Q: What does r2SCAN+rVV10 give for the Ba$_{2}$SiTe$_{2}$S$_{2}$(10$\bar{1}$) surface in #11 (outermost layer Ba, subsurface Te)?
A: The mean in-plane tensile surface stress is 0.2 N/m.

Task: estimate the r2SCAN+rVV10 result for the (110) surface of MgCdTe2 in I-42d (ending in MgCdTe2 over MgCdTe2).
Answer: mean in-plane tensile surface stress 0.2 N/m